Computed values

A-type La2O3, nearest-neighbor Y_{La}–Sr_{La} pair, charge 0, spin 1/2, about C1 symmetry, nucleus: La with 7 O at 2.37 to 2.76 Å, 4.42 Å from the atom with the most spin by DFT-HSE06 (remark: a lower, rearranged state exists; the isotropic part lacks core polarization) → isotropic ¹³⁹La hyperfine coupling a 7.67 MHz, axial ¹³⁹La hyperfine coupling b (A∥ = a + 2b) 6.14 MHz